Relaxed structures from a DFT study of the reaction BH2* + H* → BH* + H2(g) (elimination from an adsorbed fragment; the group's H leaves with the other site's H) at two neighbouring atoms of a step's edge (Si-BH2 and Si-H) on otherwise H-covered Si(001)-2×1 with unrebonded SB steps

They can include metastable forms and reference structures, such as a clean host or a free molecule. Learned potentials proposed many of the starting structures, and made any amorphous part.

A slab (BH101Si204), relaxed in r2SCAN+rVV10 with the first 128 atoms held:
306
Lattice="15.3748 0 0 0 30.7495 0 0 0 25" pbc="T T F"
H 1.922 0.789 6
H 5.766 0.789 6
H 9.609 0.789 6
H 13.453 0.789 6
H 1.922 3.055 6
H 5.766 3.055 6
H 9.609 3.055 6
H 13.453 3.055 6
H 1.922 4.633 6
H 5.766 4.633 6
H 9.609 4.633 6
H 13.453 4.633 6
H 1.922 6.899 6
H 5.766 6.899 6
H 9.609 6.899 6
H 13.453 6.899 6
H 1.922 8.476 6
H 5.766 8.476 6
H 9.609 8.476 6
H 13.453 8.476 6
H 1.922 10.742 6
H 5.766 10.742 6
H 9.609 10.742 6
H 13.453 10.742 6
H 1.922 12.32 6
H 5.766 12.32 6
H 9.609 12.32 6
H 13.453 12.32 6
H 1.922 14.586 6
H 5.766 14.586 6
H 9.609 14.586 6
H 13.453 14.586 6
H 1.922 16.164 6
H 5.766 16.164 6
H 9.609 16.164 6
H 13.453 16.164 6
H 1.922 18.43 6
H 5.766 18.43 6
H 9.609 18.43 6
H 13.453 18.43 6
H 1.922 20.007 6
H 5.766 20.007 6
H 9.609 20.007 6
H 13.453 20.007 6
H 1.922 22.273 6
H 5.766 22.273 6
H 9.609 22.273 6
H 13.453 22.273 6
H 1.922 23.851 6
H 5.766 23.851 6
H 9.609 23.851 6
H 13.453 23.851 6
H 1.922 26.117 6
H 5.766 26.117 6
H 9.609 26.117 6
H 13.453 26.117 6
H 1.922 27.695 6
H 5.766 27.695 6
H 9.609 27.695 6
H 13.453 27.695 6
H 1.922 29.961 6
H 5.766 29.961 6
H 9.609 29.961 6
H 13.453 29.961 6
Si 1.922 1.922 6.968
Si 5.766 1.922 6.968
Si 9.609 1.922 6.968
Si 13.453 1.922 6.968
Si 1.922 5.766 6.968
Si 5.766 5.766 6.968
Si 9.609 5.766 6.968
Si 13.453 5.766 6.968
Si 1.922 9.609 6.968
Si 5.766 9.609 6.968
Si 9.609 9.609 6.968
Si 13.453 9.609 6.968
Si 1.922 13.453 6.968
Si 5.766 13.453 6.968
Si 9.609 13.453 6.968
Si 13.453 13.453 6.968
Si 1.922 17.297 6.968
Si 5.766 17.297 6.968
Si 9.609 17.297 6.968
Si 13.453 17.297 6.968
Si 1.922 21.14 6.968
Si 5.766 21.14 6.968
Si 9.609 21.14 6.968
Si 13.453 21.14 6.968
Si 1.922 24.984 6.968
Si 5.766 24.984 6.968
Si 9.609 24.984 6.968
Si 13.453 24.984 6.968
Si 1.922 28.828 6.968
Si 5.766 28.828 6.968
Si 9.609 28.828 6.968
Si 13.453 28.828 6.968
Si 0 1.922 8.327
Si 3.844 1.922 8.327
Si 7.687 1.922 8.327
Si 11.531 1.922 8.327
Si 0 5.766 8.327
Si 3.844 5.766 8.327
Si 7.687 5.766 8.327
Si 11.531 5.766 8.327
Si 0 9.609 8.327
Si 3.844 9.609 8.327
Si 7.687 9.609 8.327
Si 11.531 9.609 8.327
Si 0 13.453 8.327
Si 3.844 13.453 8.327
Si 7.687 13.453 8.327
Si 11.531 13.453 8.327
Si 0 17.297 8.327
Si 3.844 17.297 8.327
Si 7.687 17.297 8.327
Si 11.531 17.297 8.327
Si 0 21.14 8.327
Si 3.844 21.14 8.327
Si 7.687 21.14 8.327
Si 11.531 21.14 8.327
Si 0 24.984 8.327
Si 3.844 24.984 8.327
Si 7.687 24.984 8.327
Si 11.531 24.984 8.327
Si 0 28.828 8.327
Si 3.844 28.828 8.327
Si 7.687 28.828 8.327
Si 11.531 28.828 8.327
Si 0 0.002 9.624
Si 3.844 0.002 9.624
Si 7.687 0.002 9.624
Si 11.531 0.002 9.624
Si 0 7.686 9.625
Si 3.844 7.686 9.624
Si 7.688 7.686 9.624
Si 11.531 7.686 9.625
Si 0.001 3.844 9.746
Si 3.844 3.845 9.747
Si 7.688 3.844 9.746
Si 11.529 3.845 9.747
Si 3.859 11.514 9.711
Si 7.671 11.514 9.714
Si 11.55 11.514 9.712
Si 15.359 11.513 9.713
Si 3.863 15.372 9.684
Si 7.668 15.37 9.687
Si 11.552 15.371 9.685
Si 15.356 15.372 9.686
Si 3.877 19.218 9.682
Si 7.653 19.218 9.682
Si 11.564 19.218 9.683
Si 15.34 19.218 9.682
Si 3.863 23.065 9.687
Si 7.667 23.065 9.687
Si 11.55 23.065 9.687
Si 15.354 23.065 9.687
Si 3.861 26.923 9.715
Si 7.67 26.923 9.715
Si 11.548 26.923 9.715
Si 15.357 26.923 9.715
Si 1.922 0.021 10.932
Si 5.766 0.008 10.933
Si 9.609 0.022 10.932
Si 13.453 0.007 10.932
Si 1.922 7.667 10.933
Si 5.766 7.684 10.933
Si 9.609 7.67 10.932
Si 13.453 7.682 10.933
Si 9.613 11.449 11.049
Si 1.922 15.327 10.994
Si 9.612 15.322 10.994
Si 1.921 19.218 10.953
Si 9.608 19.214 10.954
Si 1.921 23.109 10.995
Si 9.609 23.107 10.996
Si 1.922 11.444 11.052
Si 5.761 11.524 11.135
Si 13.455 11.518 11.138
Si 5.763 15.383 11.095
Si 13.454 15.386 11.097
Si 5.765 19.216 11.125
Si 13.452 19.217 11.126
Si 5.765 23.05 11.1
Si 13.452 23.05 11.101
Si 5.766 26.918 11.141
Si 13.452 26.918 11.141
Si 1.922 26.993 11.053
Si 9.609 26.993 11.054
Si 1.922 3.845 11.154
Si 5.767 3.848 11.154
Si 9.608 3.848 11.157
Si 13.453 3.845 11.152
Si 1.925 13.383 12.334
Si 9.622 13.382 12.341
Si 1.921 17.286 12.268
Si 9.608 17.28 12.268
Si 1.921 21.149 12.268
Si 9.608 21.146 12.269
Si 1.921 25.054 12.335
Si 9.608 25.053 12.336
Si 1.922 1.831 12.416
Si 5.766 1.827 12.412
Si 9.609 1.833 12.417
Si 13.453 1.826 12.411
Si 1.922 5.857 12.417
Si 5.767 5.869 12.416
Si 9.608 5.863 12.421
Si 13.453 5.863 12.412
Si 1.922 9.489 12.399
Si 5.762 9.51 12.403
Si 9.613 9.495 12.395
Si 13.453 9.504 12.407
Si 1.922 28.95 12.399
Si 5.766 28.935 12.407
Si 13.453 28.935 12.408
Si 9.609 28.95 12.399
Si 5.76 13.483 12.493
Si 13.459 13.481 12.49
Si 5.762 17.29 12.519
Si 13.452 17.292 12.522
Si 5.765 21.139 12.522
Si 13.452 21.14 12.522
Si 5.765 24.954 12.496
Si 13.452 24.954 12.497
Si -0.001 1.21 13.629
Si 3.845 1.211 13.629
Si 7.687 1.21 13.629
Si 11.532 1.211 13.629
Si -0.001 6.479 13.629
Si 3.844 6.481 13.631
Si 7.687 6.492 13.636
Si 11.533 6.482 13.631
Si 0.001 8.89 13.624
Si 3.844 8.893 13.624
Si 7.688 8.91 13.617
Si 11.531 8.894 13.625
Si 0 29.548 13.624
Si 3.843 29.549 13.624
Si 7.688 29.548 13.624
Si 11.53 29.549 13.624
Si 7.753 13.416 13.753
Si 0.074 13.479 13.766
Si 3.773 13.476 13.771
Si 11.475 13.467 13.771
Si 0.11 17.296 13.761
Si 3.732 17.295 13.761
Si 7.794 17.28 13.758
Si 11.419 17.288 13.762
Si 0.11 21.137 13.761
Si 3.732 21.137 13.761
Si 7.797 21.127 13.762
Si 11.419 21.132 13.762
Si 7.757 24.949 13.77
Si 0.07 24.955 13.769
Si 3.772 24.955 13.769
Si 11.459 24.952 13.77
H 11.475 12.248 14.637
H 0.088 12.261 14.637
H 3.753 12.258 14.639
H 0.086 26.172 14.641
H 3.756 26.172 14.641
H 7.774 26.162 14.648
H 11.443 26.166 14.645
H 3.847 1.738 15.025
H 7.684 1.738 15.026
H 11.535 1.739 15.025
H 15.371 1.739 15.025
H 3.847 5.954 15.027
H 7.684 5.971 15.035
H 11.535 5.954 15.027
H 15.372 5.95 15.026
H 0.008 9.42 15.019
H 3.838 9.425 15.019
H 11.522 9.426 15.019
H 7.694 9.462 15.008
Si 0.716 15.385 14.996
Si 3.128 15.384 14.997
Si 8.413 15.358 14.979
Si 10.821 15.371 14.995
Si 0.718 19.216 14.979
Si 3.125 19.216 14.979
Si 8.404 19.202 14.98
Si 10.812 19.208 14.979
Si 0.716 23.048 14.996
Si 3.127 23.047 14.996
Si 8.403 23.039 14.996
Si 10.814 23.042 14.996
H 0.008 29.018 15.019
H 3.836 29.019 15.019
H 7.695 29.018 15.019
H 11.522 29.019 15.019
B 7.829 12.248 15.345
H 8.888 11.943 15.81
H 6.834 11.983 15.95
H 0.179 15.403 16.388
H 3.663 15.406 16.39
H 7.878 15.375 16.374
H 11.344 15.398 16.392
H 0.181 19.217 16.372
H 3.662 19.217 16.372
H 7.867 19.207 16.373
H 11.347 19.21 16.373
H 0.18 23.03 16.389
H 3.663 23.029 16.389
H 7.867 23.024 16.389
H 11.349 23.025 16.389

A slab (BH99Si204), relaxed in r2SCAN+rVV10 with the first 128 atoms held:
304
Lattice="15.3748 0 0 0 30.7495 0 0 0 25" pbc="T T F"
H 1.922 0.789 6
H 5.766 0.789 6
H 9.609 0.789 6
H 13.453 0.789 6
H 1.922 3.055 6
H 5.766 3.055 6
H 9.609 3.055 6
H 13.453 3.055 6
H 1.922 4.633 6
H 5.766 4.633 6
H 9.609 4.633 6
H 13.453 4.633 6
H 1.922 6.899 6
H 5.766 6.899 6
H 9.609 6.899 6
H 13.453 6.899 6
H 1.922 8.476 6
H 5.766 8.476 6
H 9.609 8.476 6
H 13.453 8.476 6
H 1.922 10.742 6
H 5.766 10.742 6
H 9.609 10.742 6
H 13.453 10.742 6
H 1.922 12.32 6
H 5.766 12.32 6
H 9.609 12.32 6
H 13.453 12.32 6
H 1.922 14.586 6
H 5.766 14.586 6
H 9.609 14.586 6
H 13.453 14.586 6
H 1.922 16.164 6
H 5.766 16.164 6
H 9.609 16.164 6
H 13.453 16.164 6
H 1.922 18.43 6
H 5.766 18.43 6
H 9.609 18.43 6
H 13.453 18.43 6
H 1.922 20.007 6
H 5.766 20.007 6
H 9.609 20.007 6
H 13.453 20.007 6
H 1.922 22.273 6
H 5.766 22.273 6
H 9.609 22.273 6
H 13.453 22.273 6
H 1.922 23.851 6
H 5.766 23.851 6
H 9.609 23.851 6
H 13.453 23.851 6
H 1.922 26.117 6
H 5.766 26.117 6
H 9.609 26.117 6
H 13.453 26.117 6
H 1.922 27.695 6
H 5.766 27.695 6
H 9.609 27.695 6
H 13.453 27.695 6
H 1.922 29.961 6
H 5.766 29.961 6
H 9.609 29.961 6
H 13.453 29.961 6
Si 1.922 1.922 6.968
Si 5.766 1.922 6.968
Si 9.609 1.922 6.968
Si 13.453 1.922 6.968
Si 1.922 5.766 6.968
Si 5.766 5.766 6.968
Si 9.609 5.766 6.968
Si 13.453 5.766 6.968
Si 1.922 9.609 6.968
Si 5.766 9.609 6.968
Si 9.609 9.609 6.968
Si 13.453 9.609 6.968
Si 1.922 13.453 6.968
Si 5.766 13.453 6.968
Si 9.609 13.453 6.968
Si 13.453 13.453 6.968
Si 1.922 17.297 6.968
Si 5.766 17.297 6.968
Si 9.609 17.297 6.968
Si 13.453 17.297 6.968
Si 1.922 21.14 6.968
Si 5.766 21.14 6.968
Si 9.609 21.14 6.968
Si 13.453 21.14 6.968
Si 1.922 24.984 6.968
Si 5.766 24.984 6.968
Si 9.609 24.984 6.968
Si 13.453 24.984 6.968
Si 1.922 28.828 6.968
Si 5.766 28.828 6.968
Si 9.609 28.828 6.968
Si 13.453 28.828 6.968
Si 0 1.922 8.327
Si 3.844 1.922 8.327
Si 7.687 1.922 8.327
Si 11.531 1.922 8.327
Si 0 5.766 8.327
Si 3.844 5.766 8.327
Si 7.687 5.766 8.327
Si 11.531 5.766 8.327
Si 0 9.609 8.327
Si 3.844 9.609 8.327
Si 7.687 9.609 8.327
Si 11.531 9.609 8.327
Si 0 13.453 8.327
Si 3.844 13.453 8.327
Si 7.687 13.453 8.327
Si 11.531 13.453 8.327
Si 0 17.297 8.327
Si 3.844 17.297 8.327
Si 7.687 17.297 8.327
Si 11.531 17.297 8.327
Si 0 21.14 8.327
Si 3.844 21.14 8.327
Si 7.687 21.14 8.327
Si 11.531 21.14 8.327
Si 0 24.984 8.327
Si 3.844 24.984 8.327
Si 7.687 24.984 8.327
Si 11.531 24.984 8.327
Si 0 28.828 8.327
Si 3.844 28.828 8.327
Si 7.687 28.828 8.327
Si 11.531 28.828 8.327
Si 0 0.002 9.624
Si 3.844 0.001 9.624
Si 7.688 0.002 9.624
Si 11.531 0.002 9.624
Si 3.839 7.685 9.624
Si 7.685 7.685 9.624
Si 11.528 7.686 9.624
Si 15.371 7.686 9.624
Si -0.001 3.844 9.746
Si 3.843 3.844 9.746
Si 7.687 3.844 9.746
Si 11.529 3.844 9.746
Si 3.828 11.505 9.691
Si 7.668 11.515 9.713
Si 11.532 11.518 9.721
Si 15.343 11.514 9.714
Si 3.864 15.375 9.688
Si 7.664 15.37 9.69
Si 11.548 15.37 9.693
Si 15.357 15.372 9.685
Si 3.9 19.213 9.694
Si 7.665 19.215 9.691
Si 11.57 19.217 9.686
Si 15.358 19.221 9.678
Si 3.868 23.066 9.685
Si 7.671 23.066 9.684
Si 11.559 23.067 9.683
Si 15.362 23.066 9.685
Si 3.861 26.924 9.714
Si 7.671 26.924 9.713
Si 11.551 26.924 9.713
Si 15.36 26.924 9.713
Si 1.922 0.021 10.932
Si 5.766 0.005 10.932
Si 9.609 0.024 10.932
Si 13.453 0.009 10.932
Si 1.918 7.665 10.932
Si 5.761 7.669 10.93
Si 9.606 7.673 10.932
Si 13.449 7.683 10.933
Si 1.904 11.44 11.05
Si 1.923 15.327 10.995
Si 9.603 15.336 11.007
Si 1.939 19.216 10.955
Si 9.618 19.213 10.972
Si 1.928 23.108 10.995
Si 9.616 23.116 10.985
Si 9.611 26.999 11.047
Si 5.728 11.472 11.081
Si 9.597 11.468 11.077
Si 13.438 11.521 11.142
Si 5.766 15.374 11.107
Si 13.455 15.392 11.099
Si 13.472 19.235 11.11
Si 5.77 23.047 11.097
Si 13.462 23.059 11.096
Si 5.766 26.918 11.138
Si 13.457 26.924 11.138
Si 1.924 26.994 11.052
Si 1.92 3.843 11.153
Si 5.765 3.841 11.153
Si 9.608 3.848 11.155
Si 13.451 3.846 11.152
Si 5.793 19.188 11.156
Si 1.895 13.379 12.331
Si 1.95 17.284 12.271
Si 9.638 17.278 12.303
Si 1.935 21.148 12.268
Si 9.623 21.164 12.262
Si 1.928 25.054 12.334
Si 9.615 25.061 12.326
Si 1.922 1.831 12.416
Si 5.765 1.823 12.411
Si 9.609 1.834 12.417
Si 13.453 1.828 12.412
Si 1.917 5.855 12.416
Si 5.762 5.858 12.415
Si 9.605 5.864 12.418
Si 13.448 5.865 12.413
Si 1.914 9.486 12.398
Si 5.753 9.493 12.396
Si 9.604 9.496 12.398
Si 13.447 9.505 12.408
Si 5.684 13.406 12.418
Si 9.578 13.407 12.393
Si 1.922 28.949 12.399
Si 5.766 28.933 12.408
Si 13.454 28.938 12.407
Si 9.61 28.952 12.398
Si 13.434 13.482 12.503
Si 13.494 17.317 12.5
Si 5.778 21.139 12.523
Si 13.469 21.153 12.516
Si 5.771 24.954 12.492
Si 13.461 24.963 12.493
Si 5.818 17.255 12.584
Si -0.001 1.211 13.629
Si 3.844 1.209 13.629
Si 7.687 1.21 13.629
Si 11.532 1.212 13.629
Si 3.839 6.475 13.629
Si 7.682 6.487 13.629
Si 11.527 6.485 13.631
Si 15.369 6.478 13.629
Si 3.836 8.886 13.621
Si 7.678 8.902 13.617
Si 11.524 8.898 13.625
Si 15.369 8.889 13.624
Si 0.001 29.549 13.624
Si 3.844 29.547 13.624
Si 7.688 29.548 13.623
Si 11.531 29.55 13.623
Si 7.624 13.385 13.673
Si 11.486 17.354 13.746
Si 0.052 13.482 13.773
Si 3.743 13.455 13.761
Si 11.448 13.575 13.765
Si 0.136 17.302 13.756
Si 3.755 17.284 13.778
Si 7.875 17.307 13.848
Si 0.124 21.14 13.76
Si 3.746 21.135 13.763
Si 7.813 21.186 13.752
Si 11.437 21.175 13.752
Si 0.078 24.958 13.769
Si 3.78 24.955 13.767
Si 7.765 24.983 13.762
Si 11.467 24.98 13.761
H 3.725 12.237 14.629
H 0.074 12.264 14.642
H 0.097 26.175 14.64
H 3.764 26.171 14.64
H 7.779 26.216 14.611
H 11.449 26.207 14.618
H 3.847 1.737 15.025
H 7.683 1.738 15.025
H 11.534 1.74 15.025
H 15.372 1.739 15.025
H 3.841 5.948 15.026
H 7.682 5.964 15.028
H 11.529 5.957 15.028
H 15.367 5.95 15.026
H 0.004 9.42 15.019
H 3.837 9.42 15.014
H 7.678 9.44 15.01
H 11.518 9.434 15.018
Si 0.717 15.387 14.994
Si 3.129 15.368 14.996
Si 0.734 19.22 14.98
Si 3.141 19.213 14.984
Si 8.435 19.29 14.978
Si 10.843 19.263 14.975
Si 0.726 23.05 14.996
Si 3.137 23.047 14.996
Si 8.416 23.087 14.996
Si 10.826 23.08 14.994
H 0.008 29.019 15.019
H 3.836 29.017 15.019
H 7.697 29.019 15.019
H 11.523 29.021 15.019
Si 11.012 15.473 15.061
B 7.434 14.336 15.351
Si 8.705 15.81 15.56
H 6.46 14.199 16.03
H 11.778 15.487 16.342
H 0.179 15.413 16.386
H 3.658 15.367 16.391
H 0.194 19.216 16.371
H 3.674 19.223 16.378
H 7.909 19.297 16.374
H 11.388 19.257 16.365
H 0.189 23.029 16.388
H 3.673 23.033 16.389
H 7.877 23.053 16.388
H 11.367 23.054 16.385
H 8.664 16.609 16.824

A slab (BH99Si204), relaxed in r2SCAN+rVV10 with the first 128 atoms held:
304
Lattice="15.3748 0 0 0 30.7495 0 0 0 25" pbc="T T F"
H 1.922 0.789 6
H 5.766 0.789 6
H 9.609 0.789 6
H 13.453 0.789 6
H 1.922 3.055 6
H 5.766 3.055 6
H 9.609 3.055 6
H 13.453 3.055 6
H 1.922 4.633 6
H 5.766 4.633 6
H 9.609 4.633 6
H 13.453 4.633 6
H 1.922 6.899 6
H 5.766 6.899 6
H 9.609 6.899 6
H 13.453 6.899 6
H 1.922 8.476 6
H 5.766 8.476 6
H 9.609 8.476 6
H 13.453 8.476 6
H 1.922 10.742 6
H 5.766 10.742 6
H 9.609 10.742 6
H 13.453 10.742 6
H 1.922 12.32 6
H 5.766 12.32 6
H 9.609 12.32 6
H 13.453 12.32 6
H 1.922 14.586 6
H 5.766 14.586 6
H 9.609 14.586 6
H 13.453 14.586 6
H 1.922 16.164 6
H 5.766 16.164 6
H 9.609 16.164 6
H 13.453 16.164 6
H 1.922 18.43 6
H 5.766 18.43 6
H 9.609 18.43 6
H 13.453 18.43 6
H 1.922 20.007 6
H 5.766 20.007 6
H 9.609 20.007 6
H 13.453 20.007 6
H 1.922 22.273 6
H 5.766 22.273 6
H 9.609 22.273 6
H 13.453 22.273 6
H 1.922 23.851 6
H 5.766 23.851 6
H 9.609 23.851 6
H 13.453 23.851 6
H 1.922 26.117 6
H 5.766 26.117 6
H 9.609 26.117 6
H 13.453 26.117 6
H 1.922 27.695 6
H 5.766 27.695 6
H 9.609 27.695 6
H 13.453 27.695 6
H 1.922 29.961 6
H 5.766 29.961 6
H 9.609 29.961 6
H 13.453 29.961 6
Si 1.922 1.922 6.968
Si 5.766 1.922 6.968
Si 9.609 1.922 6.968
Si 13.453 1.922 6.968
Si 1.922 5.766 6.968
Si 5.766 5.766 6.968
Si 9.609 5.766 6.968
Si 13.453 5.766 6.968
Si 1.922 9.609 6.968
Si 5.766 9.609 6.968
Si 9.609 9.609 6.968
Si 13.453 9.609 6.968
Si 1.922 13.453 6.968
Si 5.766 13.453 6.968
Si 9.609 13.453 6.968
Si 13.453 13.453 6.968
Si 1.922 17.297 6.968
Si 5.766 17.297 6.968
Si 9.609 17.297 6.968
Si 13.453 17.297 6.968
Si 1.922 21.14 6.968
Si 5.766 21.14 6.968
Si 9.609 21.14 6.968
Si 13.453 21.14 6.968
Si 1.922 24.984 6.968
Si 5.766 24.984 6.968
Si 9.609 24.984 6.968
Si 13.453 24.984 6.968
Si 1.922 28.828 6.968
Si 5.766 28.828 6.968
Si 9.609 28.828 6.968
Si 13.453 28.828 6.968
Si 0 1.922 8.327
Si 3.844 1.922 8.327
Si 7.687 1.922 8.327
Si 11.531 1.922 8.327
Si 0 5.766 8.327
Si 3.844 5.766 8.327
Si 7.687 5.766 8.327
Si 11.531 5.766 8.327
Si 0 9.609 8.327
Si 3.844 9.609 8.327
Si 7.687 9.609 8.327
Si 11.531 9.609 8.327
Si 0 13.453 8.327
Si 3.844 13.453 8.327
Si 7.687 13.453 8.327
Si 11.531 13.453 8.327
Si 0 17.297 8.327
Si 3.844 17.297 8.327
Si 7.687 17.297 8.327
Si 11.531 17.297 8.327
Si 0 21.14 8.327
Si 3.844 21.14 8.327
Si 7.687 21.14 8.327
Si 11.531 21.14 8.327
Si 0 24.984 8.327
Si 3.844 24.984 8.327
Si 7.687 24.984 8.327
Si 11.531 24.984 8.327
Si 0 28.828 8.327
Si 3.844 28.828 8.327
Si 7.687 28.828 8.327
Si 11.531 28.828 8.327
Si 0 0.001 9.624
Si 3.844 0.001 9.624
Si 7.688 0.002 9.624
Si 11.531 0.002 9.624
Si 0.002 7.684 9.623
Si 3.842 7.684 9.623
Si 7.683 7.682 9.618
Si 11.535 7.682 9.618
Si 0.001 3.843 9.745
Si 3.843 3.843 9.745
Si 7.688 3.842 9.745
Si 11.531 3.843 9.745
Si 3.865 11.517 9.724
Si 7.667 11.513 9.706
Si 11.551 11.513 9.706
Si 15.353 11.517 9.724
Si 3.882 15.359 9.712
Si 7.645 15.377 9.682
Si 11.574 15.377 9.682
Si 15.337 15.359 9.712
Si 3.875 19.22 9.679
Si 7.65 19.222 9.68
Si 11.568 19.222 9.68
Si 15.344 19.22 9.679
Si 3.862 23.066 9.685
Si 7.666 23.067 9.685
Si 11.553 23.067 9.685
Si 15.356 23.066 9.685
Si 3.86 26.924 9.713
Si 7.669 26.924 9.713
Si 11.549 26.925 9.713
Si 15.359 26.924 9.713
Si 1.922 0.02 10.932
Si 5.766 0.005 10.932
Si 9.609 0.022 10.932
Si 13.453 0.005 10.932
Si 9.609 7.648 10.909
Si 1.922 7.664 10.933
Si 5.765 7.668 10.928
Si 13.454 7.668 10.929
Si 9.609 15.44 10.93
Si 9.609 19.255 10.943
Si 9.609 11.45 11.025
Si 1.922 15.317 11.001
Si 1.922 19.215 10.954
Si 1.922 23.108 10.995
Si 9.609 23.128 10.988
Si 9.609 27.004 11.046
Si 5.765 3.839 11.15
Si 13.453 3.839 11.15
Si 1.922 11.444 11.059
Si 5.76 19.219 11.119
Si 13.458 19.219 11.119
Si 5.763 23.054 11.097
Si 13.455 23.054 11.097
Si 5.764 26.921 11.138
Si 13.455 26.921 11.138
Si 1.922 26.993 11.052
Si 1.922 3.841 11.152
Si 9.609 3.837 11.151
Si 5.78 11.501 11.154
Si 13.439 11.501 11.154
Si 5.792 15.338 11.164
Si 13.426 15.338 11.164
Si 9.609 13.49 12.182
Si 1.922 17.281 12.268
Si 9.609 17.351 12.275
Si 1.922 21.148 12.268
Si 9.609 21.181 12.265
Si 1.922 25.054 12.334
Si 9.609 25.071 12.328
Si 1.922 1.83 12.416
Si 5.765 1.823 12.411
Si 9.609 1.829 12.417
Si 13.453 1.823 12.411
Si 9.609 5.849 12.405
Si 1.922 5.853 12.415
Si 5.766 5.854 12.41
Si 13.453 5.854 12.411
Si 1.922 9.484 12.401
Si 5.769 9.483 12.404
Si 9.609 9.475 12.354
Si 13.45 9.483 12.404
Si 1.922 13.378 12.352
Si 1.922 28.948 12.399
Si 5.765 28.934 12.408
Si 13.453 28.934 12.408
Si 9.609 28.952 12.399
Si 5.76 17.3 12.52
Si 13.458 17.3 12.52
Si 5.764 21.146 12.519
Si 13.455 21.146 12.519
Si 5.764 24.96 12.493
Si 13.455 24.959 12.493
Si 5.863 13.401 12.595
Si 13.356 13.401 12.595
Si 0 1.209 13.629
Si 3.844 1.209 13.629
Si 7.686 1.21 13.629
Si 11.532 1.21 13.629
Si -0.001 6.471 13.628
Si 3.845 6.471 13.628
Si 7.69 6.473 13.62
Si 11.528 6.473 13.62
Si -0.001 8.882 13.624
Si 3.845 8.882 13.624
Si 7.702 8.882 13.604
Si 11.517 8.882 13.604
Si 0.001 29.547 13.624
Si 3.843 29.547 13.624
Si 7.688 29.548 13.624
Si 11.531 29.548 13.624
Si 0.05 13.455 13.794
Si 3.794 13.455 13.794
Si 0.113 17.292 13.764
Si 3.731 17.292 13.764
Si 7.784 17.38 13.753
Si 11.434 17.38 13.753
Si 0.111 21.137 13.761
Si 3.733 21.137 13.761
Si 7.797 21.185 13.757
Si 11.421 21.185 13.757
Si 0.071 24.957 13.768
Si 3.773 24.957 13.768
Si 7.757 24.988 13.762
Si 11.462 24.988 13.762
Si 7.94 13.505 13.865
Si 11.279 13.505 13.865
H 9.609 11.213 14.056
B 9.609 12.398 14.162
H 0.088 26.173 14.641
H 3.755 26.173 14.641
H 7.769 26.218 14.615
H 11.45 26.218 14.615
H 0.122 12.253 14.683
H 3.721 12.253 14.683
H 3.847 1.737 15.025
H 7.684 1.738 15.025
H 11.535 1.738 15.025
H 15.371 1.738 15.025
H 3.847 5.942 15.024
H 7.693 5.948 15.018
H 11.526 5.948 15.018
H 15.372 5.942 15.024
H 0.002 9.413 15.019
H 3.842 9.412 15.019
H 7.729 9.426 14.993
H 11.49 9.426 14.993
Si 0.714 15.377 14.997
Si 3.13 15.377 14.997
Si 8.418 15.501 14.968
Si 10.801 15.501 14.968
Si 0.718 19.216 14.98
Si 3.125 19.216 14.98
Si 8.406 19.28 14.981
Si 10.812 19.28 14.981
Si 0.716 23.048 14.995
Si 3.128 23.048 14.995
Si 8.404 23.091 14.995
Si 10.815 23.091 14.995
H 0.008 29.017 15.019
H 3.836 29.017 15.019
H 7.696 29.018 15.019
H 11.522 29.018 15.019
H 0.189 15.412 16.394
H 3.654 15.412 16.394
H 7.869 15.458 16.355
H 11.349 15.459 16.356
H 0.181 19.217 16.373
H 3.663 19.217 16.373
H 7.865 19.269 16.372
H 11.353 19.269 16.372
H 0.18 23.03 16.388
H 3.663 23.03 16.388
H 7.866 23.062 16.387
H 11.353 23.062 16.387
